Simulation summary

1. silicon (Fd-3m), O_i at the Lomer dislocation, Burgers vector 1/2⟨110⟩, line along ⟨110⟩, glide plane (001), core structure: 5/7 ring, one defect per 15.4 Å of line: HSE06 on r²SCAN geometries (remark: the same calculation in r2SCAN missed its lab check; the crystal between the cell's cores is strongly sheared) defect–dislocation interaction energy at defect charge q = 0, with attraction counted as positive 1.53 eV